Calculated properties

- monoclinic BiPd8P3 in Cm: r2SCAN volume 16 Å³/atom
- cubic Ga4Ni4Ru3FeMn4 in P-43m: PBEsol volume 12 Å³/atom
- monoclinic Cd4SeS2Te in Cm: Stillinger-Weber (force field) volume 28 Å³/atom
- NbVO5 in P21/m: PET-OMAD-S+D3(BJ) (machine-learned potential) volume 12 Å³/atom